Calculated properties

compound, case, method, remark, "Y 3d5/2 binding energy (referenced to the vacuum level of the adsorbate-free surface, calibrated to one measured line) [eV]"
"hydroxylated bixbyite Y2O3(111), with 3.1 bridging OH per nm²", "surface Y atom (bonded to 5 O; 1.4 Å below the adsorbate-free surface's top heavy atom) beside the adsorbed product of the step O-H* + HfCl4 → O-HfCl3* + HCl, coverage 0.52 per nm²", r²SCAN ΔSCF on r²SCAN+rVV10 geometries, "its lab check passed, but had no case like this; its calibration, in a metal, may not carry over; the product may have lower forms; less sure for a transition metal in a compound", 160.28